DFT results

Calculations on a surface Ir atom (bonded to 9 Ir, and to O of the adsorbate; 0.1 Å above the adsorbate-free surface's top heavy atom) beside intact adsorbed acetone on Ir(111) (clean surface) (at a coverage of 0.98/nm²) with r2SCAN ΔSCF on r2SCAN+rVV10 geometries yield a core-level Ir 4f7/2 binding energy (from the Fermi level, calibrated to one measured line) of 60.70 eV, a core-level Ir 4f7/2 binding-energy shift (relative to the substrate's own line) of -0.11 eV, an initial-state part of the Ir 4f7/2 shift (relative to the substrate's own line) of -0.15 eV and a final-state (screening) part of the Ir 4f7/2 shift (relative to the substrate's own line) of 0.04 eV.